chalcopyrite BeSiN2 / AFQMC on cohesion (with the RPA's size correction) / E_coh (AFQMC): 5.90 eV atom⁻¹ / correlation share of E_coh: 33 %
Sr2Ca2MnTiGe2O12 (P1, #1), (1-10) surface plane / DFT (r2SCAN) / surface energy γ: 1.27 J m-2
Na2BeB2O5 (P21, #4) / DFT (r2SCAN) / magnetic moment: 0.00 μB/atom
Ti7Mn8Ga (Pm-3m) / DFT (r2SCAN) / bulk modulus B_0: 62 GPa